DFT results

We ran r2SCAN meta-GGA on the (011) La2 O2 S3 Sn1 surface (#62) (top layer La, then S) and found that its surface energy is 0.66 J m-2.
When the (001) P7 Th1 surface (#19) (top layer half a plane of P, then 2 P) is calculated with r2SCAN meta-GGA, the surface energy is 0.68 J m-2.
We ran r2SCAN meta-GGA on the (100) surface of Rb2BeF4 (Pnma) (ending in Rb over F) and found that its surface energy is 0.34 J m-2.
When the (10-11) surface of RbCeSe2 (R-3m) (ending in half a plane of Rb over Se) is calculated with r²SCAN+rVV10, the surface energy is 0.62 J m-2.
We ran r2SCAN meta-GGA on the (101) tetragonal MoB surface (top layer Mo, then B and Mo) and found that its surface energy is 3.67 J m-2.
When the (100) surface of CaGa2O4 (Pna21) (ending in O (out of 3 O) over 2 O (out of 3 O) and CaO) is calculated with r2SCAN meta-GGA, the surface energy is 1.23 J m-2.
We ran r²SCAN+rVV10 on the (101) La2 N1 Sb1 surface (#129) (top layer Sb, then La) and found that its surface energy is 1.20 J m-2.
When the (0001) Mg2 Ni9 Y1 surface (#166) (top layer half a plane of Ni, then Mg) is calculated with r2SCAN meta-GGA, the surface energy is 1.89 J m-2.
We ran r2SCAN meta-GGA on the (010) surface of InNbO4 (C2/m) (ending in InNbO4 over InNbO4) and found that its surface energy is 0.89 J m-2.
We ran r2SCAN meta-GGA on the (21-31) surface of La6BiO12 (R-3) (ending in O over O and 2 O) and found that its surface energy is 0.68 J m-2.
When the (211) surface of BaPd2P4 (I4/mmm) (ending in PdP over P) is calculated with r2SCAN meta-GGA, the surface energy is 0.55 J m-2.
We ran r²SCAN+rVV10 on the (10-14) Sb2 Sn1 Te4 surface (#166) (top layer half a plane of Sn, then Te) and found that its surface energy is 0.37 J m-2.
We ran r²SCAN+rVV10 on the (100) surface of CaYAuTe3 (P21/m) (ending in Te over Au) and found that its surface energy is 0.56 J m-2.
When the (10-1) surface of Bi3SeS3 (P21/m) (ending in half a plane of Bi over SeS2) is calculated with r²SCAN+rVV10, the surface energy is 0.13 J m-2.
When the (10-1) C₃H₆N₇NaO₂ surface (#15) (top layer half a plane of Na, then N) is calculated with r²SCAN+rVV10, the surface energy is 0.34 J m-2.
When the (121) Au3 In3 Sr1 surface (#59) (top layer In, then 2 Au) is calculated with r2SCAN meta-GGA, the surface energy is 0.68 J m-2.